DFT results

1. AlN, pair made of yttrium on the aluminum site and scandium on the aluminum site, charge -1, spin 1/2, about C1 symmetry, nucleus: Al with 4 N at 1.83 to 1.91 Å, 3.13 Å from the atom with the most spin: DD-PBE0 on HSE06 geometries (remark: the isotropic part lacks core polarization) ²⁷Al Fermi contact coupling A_iso 19.8 MHz, axial part b of the aluminum-27 hyperfine interaction (A∥ = A_iso + 2b) 0.90 MHz